First-principles data

At the r2SCAN+rVV10 level, orthorhombic Y₂PdAuAl₄ (010) (space group Amm2) (10.9 Å film) shows a work function of 4.11 eV.

According to DFT-PBEsol, tetragonal YScCu₂ (110) (space group P4/mmm) (9.4 Å film) has a work function of 3.35 eV.

According to DFT-r2SCAN, tetragonal TaCo₄Al₅ (110) (space group P4/mmm) (4.0 Å film) has a work function of 4.63 eV.

According to DFT-HSE06, trigonal Zr₄CN₃ (112̄0) (space group P3̄m1) (4.8 Å film) has a work function of 3.41 eV.

At the HISS level, the (010) surface of YAsS (space group Pnma) (9.4 Å film) (remark: doubtful) shows a work function of 4.86 eV.

According to DFT-PBEsol, a (110) film of Rh5Ni (about 8 Å thick ({100} on the underlying cubic axes)) has a work function of 5.22 eV.

At the DFT-HSE06 level, hexagonal CoMoAs₂ (101̄0) (space group P6₃/mmc) (14.8 Å film) shows a work function of 4.91 eV.

At the DFT-r2SCAN level, tetragonal Ru₂RhAl₃ (110) (space group P4/mmm) (8.4 Å film) shows a work function of 4.73 eV.

At the DFT-HSE06 level, orthorhombic Y₃Si (010) (space group Pnma) (13.6 Å film) shows a work function of 3.06 eV.

At the DFT-PBEsol level, a slab model of the (001) surface of NiAu₂ (about 13 Å thick) shows a work function of 5.01 eV.

According to DFT-r2SCAN, hexagonal Ti₃AsSe₃ (112̄0) (space group P6₃/m) (9.8 Å film) has a work function of 4.38 eV.

According to GAM, orthorhombic MnPt₅Ni₆ (010) (space group Cmmm) (16.8 Å film) has a work function of 4.95 eV.

According to r2SCAN+SOC, the (100) surface of BaGa4 (space group I4/mmm) (9.1 Å film) has a work function of 3.55 eV.

According to DFT-r2SCAN, the (001) surface of Ti5C4O (space group Immm) (7.6 Å film) has a work function of 3.56 eV.

According to DFT-r2SCAN, a slab model of the (112̄0) surface of La₄N₂O (about 9 Å thick (on the ordered crystal's own axes)) has a work function of 2.56 eV.

At the DFT-r2SCAN level, a (10-10) film of ZrNi2Si (about 10 Å thick (on the ordered crystal's own axes), with Pt for the outermost Ni) shows a work function of 4.02 eV.

According to DFT-r2SCAN, the (11-20) surface of Ti4AuAsN2 (space group P-6m2) (4.6 Å film) has a work function of 3.80 eV.

At the DFT-r2SCAN level, technetium replacing manganese (Tc_Mn) in a sheet of Mn₂CoO₆ (1 in 8) shows a work function of 7.71 eV.

According to DFT-PBEsol, the (100) surface of Sc5GaTe4 (space group I4/m) (9.1 Å film) has a work function of 3.41 eV.

At the DFT-r2SCAN level, the (001) surface of LaRh4In6 (space group I-42m) (14.9 Å film) shows a work function of 4.15 eV.

According to r2SCAN+rVV10, a sheet of Hf2TiSe4Te2 (space group Cm) (1 layer) has a work function of 5.09 eV.

According to DFT-HSE06, tetragonal Pt₄Si (100) (space group P4/nmm) (5.9 Å film) has a work function of 5.35 eV.

At the DFT-PBEsol level, tetragonal Hf₆MoAl (100) (space group I4/mmm) (11.3 Å film) shows a work function of 4.17 eV.

At the optPBE-vdW level, a sheet of NbF4 (space group I4/mmm) (2 layers) shows a work function of 5.52 eV.